DFT results

Q: What does r²SCAN give for the Co3Ga(1 0 0) surface (space group Fm-3m, cubic) (outermost layer 2 Co, subsurface CoGa)?
A: The WF is 4.19 eV.

Q: What does r2SCAN+rVV10 give for ScP2Se6 (space group R3, rhombohedral)?
A: The minimum phosphorus–selenium bond distance d_min is 2.19 angstrom and the minimum scandium–selenium bond distance d_min is 2.70 angstrom.

Task: estimate the r2SCAN with HSE06 band edges result for a vacant Ca site in SrCaSi (space group Pnma, orthorhombic) (remark: further charges may be stable).
Answer: (3+/2-) charge transition level above the VBM 0.23 eV and (3+/2-) charge transition level below the CBM 0.62 eV

Task: estimate the r²SCAN result for the (010) surface of Na2MgCl4 (space group Pbam) (ending in Cl over Na).
Answer: occupied surface-state energy relative to the VBM 0.14 eV, offset of the empty surface band minimum below the bulk CBM 0.20 eV and tensile surface stress τ averaged over in-plane directions -0.1 N/m

Q: What does r²SCAN give for the Mn3B4(1 1 2) surface (space group Immm, orthorhombic) (outermost layer B, subsurface MnB)?
A: The tensile surface stress τ averaged over in-plane directions is 4.4 N/m.

Task: estimate the r²SCAN result for the 6H-perovskite Ba3FeIr2O9(0001) surface (outermost layer half a layer of Fe, subsurface 3 O).
Answer: sphere-integrated magnetisation of the outermost iron atoms 3.26 μB and sphere-integrated magnetisation of the outermost iridium atoms 0.69 μB

Q: What does r2SCAN with HSE06 band edges give for Fe on Ta's site in SrGaTaO5 (space group C2/c)?
A: The emission FWHM at 300 K for electron capture in charge state -1 is 0.75 eV.

Task: estimate the r2SCAN+rVV10 result for SrSn2I6 (space group C2/m, monoclinic).
Answer: distance to the convex hull 8 meV/atom, cohesion energy 2.94 eV per atom, volumetric mass density 4.72 g/cc and ΔHf (incl. SOC) -0.968 eV per atom

Task: estimate the r2SCAN+U result for the (2 0 1) face of bonaccordite (Ni2FeO2(BO3)) (outermost layer half a layer of Ni, subsurface 5 O, from the bulk band edges).
Answer: ionization energy 5.93 eV

Q: What does PBE0 give for F on O's site next to a vacancy of Sc in cubic Sc2O3 (space group Ia-3)?
A: The association energy (positive means attraction) for (F_O-Va_Sc)′′ formed from F_O^• + Va_Sc′′′ is 1.38 eV.

Q: What does r2SCAN+rVV10 with HSE06 band edges give for P on Si's site in AgGaSiSe4 (space group I-4)?
A: The N_unpaired (q = +1) is 0.00, the N_unpaired (q = 0) is 1 and the N_unpaired (q = -1) is 0.00.

Q: What does r2SCAN with HSE06 band edges give for a substitutional Sn impurity at the As site in BeAs2 (space group C2/c, monoclinic) (site 8f at 0.24 0.31 0.25)?
A: The (0/-) charge transition level above the VBM is 0.03 eV and the (0/-) charge transition level below the CBM is 0.98 eV.

Task: estimate the r2SCAN with HSE06 band edges result for a vacant Ca site in orthorhombic CaGe2O5 (remark: further charges may be stable).
Answer: ZPL energy for electron capture by the -1 charge state 2.80 eV, relaxation energy for electron capture in charge state -1 1.25 eV, average phonon energy ⟨ħω⟩ for electron trapping at a defect of charge -1 60 meV, lower limit of the Huang-Rhys parameter for electron capture at q = -1 20.7, classical activation energy for non-radiative electron capture by a centre of charge -1 0.48 eV and PL peak position for radiative electron capture by the -1 charge state 1.55 eV

Q: What does r2SCAN+rVV10 with HSE06 band edges give for Pr on Zn's site in Mg4ZnSe5 (space group R3m) (remark: further charges may be stable)?
A: The N_unpaired (excluding 4f, q = +1) is 0.00 and the N_unpaired (excluding 4f, q = 0) is 1.

Q: What does HSE give for the complex formed by a substitutional Y impurity at the La site and a vacant La site in hexagonal lanthanum(III) oxide?
A: The μ_spin(q = -3) is 0 μB.

Task: estimate the r2SCAN with HSE06 band edges result for a substitutional Li impurity at the Mg site in MgBeS2 (space group I-42d, tetragonal) (in the growth that favours it most).
Answer: ΔEf(q = +1) with the Fermi energy at the VBM 0.61 eV, ΔEf(q = 0) with the Fermi energy at the VBM 0.95 eV and ΔEf(q = -1) with the Fermi energy at the VBM 1.95 eV

Task: estimate the r²SCAN result for the CsTl(0 1 1) surface (space group Fddd, orthorhombic) (outermost layer Cs, subsurface Cs and Cs).
Answer: offset of the empty surface band minimum below the bulk CBM 0.11 eV and tensile surface stress τ averaged over in-plane directions 0.3 N/m

Q: What does r2SCAN+rVV10 give for the lead monoselenide(1 3 1) surface (space group Cmcm, orthorhombic) (outermost layer PbSe, subsurface PbSe)?
A: The tensile surface stress τ averaged over in-plane directions is 0.3 N/m.

Task: estimate the r2SCAN with HSE06 band edges result for a substitutional Cl impurity at the S site in IrSbS (space group Pbca, orthorhombic) (in the growth that favours it most) (remark: further charges may be stable).
Answer: ΔEf(q = +1) with the Fermi energy at the VBM 0.09 eV and ΔEf(q = 0) with the Fermi energy at the VBM 2.01 eV

Q: What does HSE give for a substitutional Cr impurity at the Ga site in perovskite YGaO3 (space group Pnma, orthorhombic)?
A: The (0/-) charge transition level above the VBM is 5.30 eV and the (0/-) charge transition level below the CBM is 0.51 eV.

Task: estimate the PBE0 result for the complex formed by a substitutional Cl impurity at the O site and a substitutional N impurity at the O site in β-gallia (remark: Cl_O–N_O(+4) may not be converged).
Answer: association energy (positive means attraction) for (Cl_O-N_O)^•••• formed from Cl_O^• + N_O^••• -1.59 eV

Q: What does HSE give for the ZnH2Se2O8(0 1 1) surface (space group P21/c, monoclinic) (outermost layer O (out of H2O), subsurface O, Se, 2 H (out of H2O) and 2 O, from the bulk band edges)?
A: The conduction band minimum below the vacuum level is 4.73 eV.

Q: What does HSE give for Te on the Hg site in Mg2HgTe3 (space group Cc, monoclinic) (remark: further charges may be stable)?
A: The (2+/+) charge transition level above the VBM is 0.34 eV, the (2+/+) charge transition level below the CBM is 1.73 eV, the (+/0) charge transition level above the VBM is 0.59 eV, the (+/0) charge transition level below the CBM is 1.49 eV, the (0/2-) charge transition level above the VBM is 1.58 eV and the (0/2-) charge transition level below the CBM is 0.49 eV.

Task: estimate the r2SCAN+rVV10 with HSE06 band edges result for a substitutional Ba impurity at the Cs site in Cs2LiScCl6 (space group R-3m, rhombohedral) (site 6c at 0 0 0.13, in the growth that favours it most) (remark: further charges may be stable).
Answer: formation energy with the Fermi level at midgap -1.45 eV

Q: What does DD-RSH-CAM give for a substitutional Mg impurity at the La site in orthorhombic lanthanum indium oxide (space group Pnma, orthorhombic)?
A: The (+/-) charge transition level above the VBM is 1.46 eV and the (+/-) charge transition level below the CBM is 3.82 eV.

Q: What does r2SCAN+U give for the CaCoSi2O6(1 1 0) surface (space group C2/c, monoclinic) (outermost layer O, subsurface Co, O and Si)?
A: The E_surf is 0.97 J m⁻².

Q: What does r2SCAN+rVV10 with HSE06 band edges give for a substitutional As impurity at the Ge site in Ge2SiS4 (space group P21/c, monoclinic) (site 4e at 0.03 0.17 0.28) (remark: further charges may be stable)?
A: The (+/-) charge transition level above the VBM is 1.61 eV and the (+/-) charge transition level below the CBM is 1.44 eV.

Task: estimate the r2SCAN+rVV10 result for vanadium(IV) sulfide (space group P63mc, hexagonal).
Answer: minimum vanadium–sulfur bond distance d_min 2.35 angstrom

Task: estimate the r2SCAN+rVV10 result for the Cu2MgSiTe3S(1 1 -1) surface (space group Cm, monoclinic) (outermost layer half a layer of Mg, subsurface S and, on the other side, outermost layer half a layer of Mg, subsurface Te).
Answer: γ_avg 0.57 J m⁻² and mean tensile surface stress averaged over in-plane directions -0.3 N/m

Q: What does r2SCAN with HSE06 band edges give for Zr on Y's site in Sr2YAg5S6 (space group C2/m) (remark: further charges may be stable)?
A: The (+/0) charge transition level above the VBM is 1.56 eV and the (+/0) charge transition level below the CBM is 0.73 eV.

Task: estimate the HSE result for the (001) surface of La2Zn2SbAsO2 (space group P4mm) (ending in half a plane of Sb over La, from the bulk band edges).
Answer: conduction band minimum below the vacuum level 4.34 eV

Q: What does HSE give for a vacant Cu site in CuAuSe4 (space group P21/m, monoclinic)?
A: The (0/-) charge transition level above the VBM is 0.03 eV and the (0/-) charge transition level below the CBM is 0.46 eV.